Simulation summary

* monoclinic HfO2 (space group P21/c), Sc on Hf's site next to interstitial H, net spin 1 μB at charge -1 and 0 μB at charge -2: HISS (remark: one charge is never the lowest (negative U); the pair isn't bound at some charges) mass-weighted structural difference ΔQ = (Σ m_i ΔR_i²)^½ between charge states -1 and -2 4.48 amu^½ Å, peak atomic displacement for the -1/-2 charge-state pair 0.96 Å